DFT results

ZrO₂:Ga,F (P21/c monoclinic) with 6.25% cation-site Ga and 3.12% anion-site F, zero stress, one Zr₃₀Ga₂O₆₂F₂ special quasirandom structure (SQS) / DFT-LDA (remark: not checked against measurements) / average high-frequency dielectric constant ε_∞ 5.17
ZrO₂:Gd,Ge (P21/c monoclinic), Gd on 6.25% and Ge on 3.12% of cation sites, compensating vacancies on 1.56% of O sites, zero stress, one Zr₂₉Gd₂GeO₆₃ special quasirandom structure (SQS) / r²SCAN (remark: not checked against measurements) / average high-frequency dielectric constant ε_∞ 4.74
ZrO₂:Y (tetragonal P42/nmc, 12.5 cat.% Y, compensating V_O at 3.12% of O sites, dopants sequentially filling adjacent cation planes ⊥ polar-phase c axis), no applied stress or strain, modeled with a Zr₂₈Y₄O₆₂ cell / r²SCAN (remark: the tetragonal cell is distorted, and is tetragonal only on average; the cell is held, and may deform if free) / average high-frequency dielectric constant ε_∞ 4.90
tetragonal (P42/nmc) ZrO2 with uncompensated vacancies on 1.56% of the O sites, clamped to the polar phase's (001) plane at 0% biaxial strain, in its own lowest orientation, Zr32O63 cell / r²SCAN (remark: not checked against measurements) / average high-frequency dielectric constant ε_∞ 5.24
polar orthorhombic ZrO₂ (space group 29) with cation-site Al at 18.8% and compensating O vacancies on 4.69% of the O sublattice, zero stress, one Zr₂₆Al₆O₆₁ special quasirandom structure (SQS) / r²SCAN (remark: not checked against measurements; the polar phase is strongly distorted) / average high-frequency dielectric constant ε_∞ 4.66
tetragonal (P42/nmc) phase of ZrO₂ doped with Nd on 12.5% of cation sites, with 3.12% of the O sites vacant for charge compensation, zero stress, one Zr₂₈Nd₄O₆₂ special quasirandom structure (SQS) / HSE (remark: not checked against measurements) / average high-frequency dielectric constant ε_∞ 4.64
tetragonal (P42/nmc) ZrO2 with La on 6.25% of the cation sites and Nb on 6.25% of the cation sites, stress-free, one quasi-random Zr28La2Nb2O64 cell / r2SCAN+rVV10 (remark: not checked against measurements) / average high-frequency dielectric constant ε_∞ 5.13
tetragonal (P42/nmc) phase of ZrO₂ doped with Er on 6.25% of cation sites, with 1.56% of the O sites vacant for charge compensation, epitaxially strained to the (001) plane of the polar phase at +2% biaxial strain, in its own lowest-energy orientation, single Zr₃₀Er₂O₆₃ SQS / r²SCAN (remark: not checked against measurements; the tetragonal cell is distorted, and is tetragonal only on average) / average high-frequency dielectric constant ε_∞ 4.81